DFT results

Formula	Space group	Case	Theory	Result
rock-salt TaC	Fm-3m	-	PBEsol	density of states within about 0.2 eV of the Fermi energy 0.304 states/eV per atom; ⟨v_F⟩ 9.820 10⁵ m/s
NbPtGe	#187	(11-20) surface, slab thickness = 6.5 Å	HSE06	density of states within about 0.2 eV of the Fermi energy 0.592 states/eV per atom
HfPd4Au4	#139	(001) surface, slab thickness = 7.8 Å	BEEF-vdW	density of states within about 0.2 eV of the Fermi energy 0.406 states/eV per atom
Ru5Ir4	#139	-	PBEsol	density of states within about 0.2 eV of the Fermi energy 0.896 states/eV per atom; G_H 244.8 GPa; Hill Young's modulus E_H 600.5 GPa; single-crystal elastic constant C11 721.2 GPa; single-crystal elastic constant C12 132.8 GPa; single-crystal elastic constant C13 243.6 GPa
LaIrIn4	#51	(001) surface, slab thickness = 7.4 Å	PBEsol	density of states within about 0.2 eV of the Fermi energy 0.673 states/eV per atom
Li2BaCd2Ge2	#166	(10-11) surface, slab thickness = 7.8 Å	PBEsol	density of states within about 0.2 eV of the Fermi energy 0.226 states/eV per atom
ZrMnPt2	#139	-	r2SCAN	density of states within about 0.2 eV of the Fermi energy 0.539 states/eV per atom; ⟨v_F⟩ 4.520 10⁵ m/s; spin polarisation near the Fermi level -34.90 %; maximum site-projected spin moment 4.096 μB
indium bismuthide	#129	-	PBEsol	density of states within about 0.2 eV of the Fermi energy 0.269 states/eV per atom; ⟨v_F⟩ 6.648 10⁵ m/s